rev-vdW-DF2//r²SCAN+rVV10 gives the etch step HCl(g) → Cl (on 2 Zn) + H (on 1 O) (HCl splitting its H-Cl bond, starting over Ga and O) on adsorbate-free amorphous InGaZnO4 (A = 1.16 nm² per surface cell) (remark: not checked against measurements; one patch of a glass that a learned potential made) an adsorption energy of the reactant in the initial state, negative when bound of -0.40 eV and an energy of reaction, separated reactants to product of -2.28 eV.